Simulation summary

amorphous Si₃N₄ surface with 4.3 NH₂ nm⁻² and 4.3 NH nm⁻², reaction [C4H6O2]H* + RuO4 → [C4H6O2]ORuO2(OH)* at a full inhibitor layer of butanoic acid (bound by nPrCOOH + NH2* → C4H7O2* + NH3; 4.3 per nm²), lateral cell area 1.16 nm², under 10 Pa of gas
functional: transition-state theory on optB88-vdW//r2SCAN+rVV10
remark: not checked against measurements; its edge-sharing tetrahedra may be unusually reactive; one patch of a glass that a learned potential made; the slab has a lower form; with estimated vibrations
Arrhenius activation energy of the reaction from the adsorbed state (250 °C): 1.09 eV
log10 of the rate constant of the reaction from the adsorbed state in s⁻¹ (250 °C): 1.9
log10 of the reverse rate constant in s⁻¹ (250 °C): -2.9
log10 of the reaction probability per collision (250 °C): -8.4

bare W(110), reaction HfCl4 → HfCl3* + Cl* at a full inhibitor layer of C6H6 (bound by C6H6 → C6H5* + ½ H2; 2.7 per nm²), less one molecule per cell,, 1.48 nm² cell, gas at 10 Pa
functional: transition-state theory on optB88-vdW//r2SCAN+rVV10
remark: not checked against measurements; from a constrained structure, not a true saddle; with estimated vibrations
Arrhenius activation energy of the reaction from the adsorbed state (250 °C): 0.13 eV
log10 of the rate constant of the reaction from the adsorbed state in s⁻¹ (250 °C): 11.9
log10 of the reverse rate constant in s⁻¹ (250 °C): 12.1
log10 of the forward rate per site in s⁻¹, ignoring the reverse reaction (250 °C): 4.1

amorphous Al₂O₃ with 7.2 OH/nm², reaction O-H* + AlMe2(OiPr) → O-AlMe2* + iPrOH (AlMe2(OiPr) = isopropoxodimethylaluminium), lateral cell area 1.11 nm², under 10 Pa of gas
functional: transition-state theory on r2SCAN+rVV10
remark: this method missed its lab check on sticking probabilities; an unconfirmed saddle; includes a surface proton's move; one patch of a glass that a learned potential made; the slab has a lower form; with estimated vibrations
Arrhenius activation energy of the reaction from the adsorbed state (250 °C): 0.25 eV
log10 of the prefactor of the reaction from the adsorbed state in s⁻¹ (250 °C): 13.7
log10 of the rate constant of the reaction from the adsorbed state in s⁻¹ (250 °C): 11.3
log10 of the reverse rate constant in s⁻¹ (250 °C): 12.7

bare Mo(110), reaction BuPO3H2 → O2P(OH)Bu* + H* (by O-H scission; BuPO3H2 = butylphosphonic acid), 1.12 nm² cell, gas at 10 Pa
functional: transition-state theory on r2SCAN+rVV10
remark: this method missed its lab check on sticking probabilities
Arrhenius activation energy of the reaction from the adsorbed state (250 °C): 0.02 eV
log10 of the prefactor of the reaction from the adsorbed state in s⁻¹ (250 °C): 12.9
log10 of the rate constant of the reaction from the adsorbed state in s⁻¹ (250 °C): 12.6
log10 of the reverse rate constant in s⁻¹ (250 °C): -5.2
log10 of the reaction probability per collision (250 °C): 0.0

dried non-crystalline SiO₂ featuring exposed, strained Si sites and free OH groups at an areal density of 1.4 nm⁻², reaction MoO2Cl2 → MoO2Cl2* (in which the surface's O-Si bond parts) at a full inhibitor layer of butanethiol (bound by BuSH → C4H9S* + H*; 0.7 per nm²), lateral cell area 1.45 nm², under 10 Pa of gas
functional: transition-state theory on r2SCAN+rVV10
remark: not checked against measurements; an unconfirmed saddle; one patch of a glass that a learned potential made; the slab has a lower form; with estimated vibrations
Arrhenius activation energy of the reaction from the adsorbed state (400 °C): 0.14 eV
log10 of the prefactor of the reaction from the adsorbed state in s⁻¹ (400 °C): 11.8
log10 of the rate constant of the reaction from the adsorbed state in s⁻¹ (400 °C): 10.7
log10 of the reverse rate constant in s⁻¹ (400 °C): 5.2
log10 of the forward rate per site in s⁻¹, ignoring the reverse reaction (400 °C): 2.8

TiN(111) surface with a full O monolayer at bulk-continuation N sites, one in three O present as O-H, reaction O-H* + AlMe3 → O-AlMe2* + CH4 (AlMe3 = trimethylaluminium), lateral cell area 0.93 nm², under 10 Pa of gas
functional: transition-state theory on rev-vdW-DF2//r2SCAN+rVV10
remark: this method missed its lab check on sticking probabilities
Arrhenius activation energy of the reaction from the adsorbed state (250 °C): 0.08 eV
log10 of the rate constant of the reaction from the adsorbed state in s⁻¹ (250 °C): 12.2
log10 of the reverse rate constant in s⁻¹ (250 °C): 4.9
log10 of the reaction probability per collision (250 °C): 0.0

amorphous HfO2 with 6.7 OH per nm², reaction [C2H5S]* + Hf(NMe2)4 → NMe2* + [C2H5S]Hf(NMe2)3 (Hf(NMe2)4 = tetrakis(dimethylamido)hafnium) at a full inhibitor layer of ethanethiol (bound by EtSH + OH* → C2H5S* + H2O; 3.3 per nm²), 1.19 nm² cell, gas at 10 Pa
functional: transition-state theory on ωB97M-V//r2SCAN+rVV10
remark: not checked against measurements; from a constrained structure, not a true saddle; one patch of a glass that a learned potential made; the products lie above the transition state; with estimated vibrations
Arrhenius activation energy of the reaction from the adsorbed state (250 °C): 0.66 eV
log10 of the rate constant of the reaction from the adsorbed state in s⁻¹ (250 °C): 6.8
log10 of the reaction probability per collision (250 °C): -10.3

bare Cu(111), reaction Ru(EtCp)2 → C14H17Ru* + H* (by C-H scission; Ru(EtCp)2 = bis(ethylcyclopentadienyl)ruthenium) at a full inhibitor layer of 2,2,6,6-tetramethyl-3,5-heptanedione (enol) (bound by Hthd → C11H19O2* + ½ H2; 1.3 per nm²), less one molecule per cell,, 1.48 nm² cell, gas at 10 Pa
functional: transition-state theory on optB88-vdW//r2SCAN+rVV10
remark: not checked against measurements; an unconfirmed saddle; the inhibitors move aside, over an unknown barrier; with estimated vibrations
Arrhenius activation energy of the reaction from the adsorbed state (250 °C): 1.49 eV
log10 of the rate constant of the reaction from the adsorbed state in s⁻¹ (250 °C): -0.5
log10 of the reaction probability per collision (250 °C): -7.1